| crystal | space group | system | functional | remark | result |
|---|---|---|---|---|---|
| a-SiO2 terminated by OH at an areal density of 4.1 nm⁻² | - | band of the bend of OH bonded to Si (mixed with the motion of the slab's own bonds; the 3rd highest in wavenumber of 3 such; 2 modes per cell) at the reacting site after the step O-H* + O-MoOCl3* → (O)2MoOCl2* + HCl (earlier: MoOCl4 binds at O-H and loses Cl as HCl), 1.5 nm² cell | r²SCAN+rVV10 | such values missed their lab check in r2SCAN+rVV10; one small patch, and a learned potential made the glass; the product may have lower forms | harmonic vibrational frequency (intensity-weighted average) 858 cm⁻¹ |
| β-Si3N4(0001) with 6.0 NH2 and 6.0 NH per nm² | - | band of the symmetric Ru-C stretch of CH bonded to two C and Ru (mixed with the skeletal bend at Ru bonded to five C and N; one mode per cell) at the reacting site after the step N-H* + Ru(EtCp)(dmpd) → N-Ru(EtCp)* + Hdmpd (dmpd = 2,4-dimethylpentadienyl), 1.5 nm² cell | r²SCAN+rVV10 | such values missed their lab check in r2SCAN+rVV10; the product may have lower forms; less sure, as it couples to atoms that were held | harmonic normal-mode frequency 417 cm⁻¹; harmonic wavenumber ν̃ of the deuterated analogue (D instead of H) 384 cm⁻¹ |
| bare ruthenium (0001) substrate | - | band of the scissor of NH2 bonded to two Ru (one mode per cell) at the reacting site before the step NH2* → NH* + H* (earlier: NH2 is adsorbed alone), 1.0 nm² cell | rev-vdW-DF2 | such values missed their lab check in r2SCAN+rVV10 | harmonic normal-mode frequency 1499 cm⁻¹ |
| (0001)-oriented α-Al2O3 with a hydroxylated surface (15.3 bridging OH sites/nm²) | - | band of the O-H stretch of hydrogen-bonded OH bonded to two Al (the highest in wavenumber of 4 such; one mode per cell) at the reacting site after the step O-H* + (O)2HfCl2* → (O)3HfCl* + HCl (earlier: HfCl4 binds at O-H and loses Cl as HCl, then the grafted group loses Cl as HCl to another O-H), 1.4 nm² cell | r²SCAN+rVV10 | such values missed their lab check in r2SCAN+rVV10; the product may have lower forms | harmonic normal-mode frequency 3834 cm⁻¹; harmonic wavenumber ν̃ of the deuterated analogue (D instead of H) 2792 cm⁻¹ |
| amorphous HfO2 with 6.7 OH per nm² | - | band of the bend of OH bonded to two Hf (mixed with the antisymmetric Hf-O stretch of OH bonded to two Hf; the 5th highest in wavenumber of 6 such; 3 modes per cell) at the reacting site before the step O-H* + O-HfCl3* → (O)2HfCl2* + HCl (earlier: HfCl4 binds at O-H and loses Cl as HCl), 1.2 nm² cell | rev-vdW-DF2 | such values missed their lab check in r2SCAN+rVV10; one small patch, and a learned potential made the glass | harmonic vibrational frequency (intensity-weighted average) 606 cm⁻¹ |
| clean GaN(10-10) | - | band of the Ga-N stretch of N bonded to three Ga and Hf (mixed with the antisymmetric Hf-N stretch of N bonded to three Ga and Hf; symmetric Ga-N stretch of N bonded to three Ga and Hf; the lower in wavenumber of 2 such; one mode per cell) at the reacting site after the step HfCl4 → HfCl3* + Cl*, 1.0 nm² cell | r²SCAN+rVV10 | the product may have lower forms | harmonic normal-mode frequency 457 cm⁻¹ |
| a-InGaZnO4 terminated by OH at an areal density of 6.9 nm⁻² | - | band of the O-H stretch of OH bonded to Ga (one mode per cell) at the reacting site after the step O-AlCl2* + H2O → O-AlCl(OH)* + HCl (earlier: AlCl3 monomer binds at O-H and loses Cl as HCl), 1.2 nm² cell | rev-vdW-DF2 | such values missed their lab check in r2SCAN+rVV10; one small patch, and a learned potential made the glass; the product may have lower forms | harmonic normal-mode frequency 3671 cm⁻¹ |
| H-terminated Si(111) (one H per surface Si atom) | - | band of the rock of CH3 bonded to Si (mixed with the antisymmetric Si-C stretch of CH3 bonded to Si; the lower in wavenumber of 2 such; 2 modes per cell) at the reacting site after the step Si-H* + SiMe3(NMe2) → Si-SiMe3* + HNMe2, 1.2 nm² cell | rev-vdW-DF2 | the product may have lower forms | harmonic vibrational frequency (intensity-weighted average) 732 cm⁻¹ |
| bare tungsten (110) substrate | - | band of the C-O stretch of O bonded to C and two W (one mode per cell) at the reacting site after the step Ru(dmbd)(CO)3 → Ru(dmbd)(CO)2* + CO* (dmbd = 2,3-dimethylbutadiene), 1.1 nm² cell | PBEsol | such values missed their lab check in r2SCAN+rVV10; the product may have lower forms | harmonic normal-mode frequency 1071 cm⁻¹ |
| wurtzite aluminium nitride | - | pair made of substitutional O on the N site and substitutional O on the N site, charge -2, C1 symmetry, local vibrational mode: the only one, mainly a stretch of Al-O | PBEsol at r²SCAN's lattice | may lie within the host's longitudinal optical band | mode frequency (harmonic) 922 cm⁻¹ |
| hexagonal lanthanum(III) oxide | - | pair made of substitutional Si on the La site and substitutional F on the O site, charge 0, at a 4-fold site of O, C1 but nearly Cs symmetry, local vibrational mode: the 2nd highest of 2 | RPBE at r²SCAN's lattice | its lab check passed, but had no case like this | mode frequency (harmonic) 631 cm⁻¹ |
| 2H-MoS2 | P63/mmc | N on S's site next to Re on Mo's site, 2H polytype, at the measured lattice, charge 0, Cs symmetry, local vibrational mode: the 2nd highest of 4 | r2SCAN | - | mode frequency (harmonic) 561 cm⁻¹; localised-mode wavenumber in the harmonic approximation for ¹⁵N rather than ¹⁴N on the defect's N site 544 cm⁻¹ |
| bare iridium (111) substrate | - | band of the skeletal bend at C bonded to three C and Pt (mixed with the skeletal bend at Ir bonded to C and 9 Ir; skeletal bend at CH bonded to two C, Ir and Pt; the highest in wavenumber of 3 such; one mode per cell) at the reacting site after the step Pt(MeCp)Me3 → C9H15Pt* + H* (Pt(MeCp)Me3 dissociates at a C-H bond of the ring's methyl), 1.0 nm² cell | PBEsol | such values missed their lab check in r2SCAN+rVV10; the product may have lower forms | harmonic normal-mode frequency 623 cm⁻¹ |